| crystal | space group | method | mean atomic volume [Å³/atom] |
|---|---|---|---|
| bismuth oxytelluride | I4/mmm | DFT (r2SCAN) | 20.3 |